{"compound": "Sn at the Σ3 (112)[1-10] twin (coherent, symmetric tilt) in bcc Mo", "system": "number of solute atoms per unit GB area = 1.37 nm⁻²", "method": "PBEsol", "remark": "the same calculation in r2SCAN missed its lab check", "lowest segregation energy E_seg,min with respect to the most stable solute site in bulk Mo (negative if bound) [eV]": -0.24}
{"compound": "lithium metaniobate (LiNbO3)", "space_group": "R3c", "system": "LiNbO3-type, (01-12)[0-111] shear, other stress components relaxed", "method": "r2SCAN", "ρv² of the slowest elastic wave under 15.8% shear strain [GPa]": 7.9}
{"compound": "a-TiO2 with a surface OH coverage of 4.1 per nm²", "system": "reaction Hf(NO3)4 → Hf(NO3)3* + NO3*, in-plane cell area 1.46 nm², pressure of the gas 10 Pa", "method": "transition-state theory on rev-vdW-DF2//r2SCAN+rVV10", "remark": "this method missed its lab check on sticking probabilities; a lower path may exist; one patch of a glass that a learned potential made", "log10 of the forward rate constant from the adsorbed state (s⁻¹) at 250 °C": 5.7}
{"compound": "non-crystalline In–Ga–Zn oxide with [In]:[Ga]:[Zn] = 3:1:1", "system": "In atom (bonded to 5 O at 2.07 to 2.15 Å), melt-quench model no. 4, without defects", "method": "LAK on r2SCAN geometries", "remark": "such values missed their lab check, which had only other elements; a learned potential made the glass", "indium-115 quadrupolar coupling C_Q [MHz]": 190}